First-principles data

TiSi2 (Fddd), free-standing 0.87 nm thick (111) film, with a the shortest axis and c the longest, 14 atomic layers, both faces Si-terminated and cut 0.28 Å above the next Si layer, with 4.4 H atoms/nm² adsorbed in an ordered layer on the top face by RPBE on rescaled r2SCAN geometries (remark: not checked against measurements; for the clean film: partly reconstructed from the ideal cut) -> surface binding energy per adsorbed H atom with respect to ½ H2 (negative if favourable, not ZPE-corrected) -0.16 eV
tetragonal TaP (I41md), freestanding (001) thin film (t = 0.57 nm), asymmetric slab of 4 atomic layers, ordered H adlayer (9 atoms/nm²) on the Ta-terminated top surface by PBEsol on rescaled r2SCAN geometries (remark: not checked against measurements; the relaxation wasn't fully converged) -> surface binding energy per adsorbed H atom with respect to ½ H2 (negative if favourable, not ZPE-corrected) -1.16 eV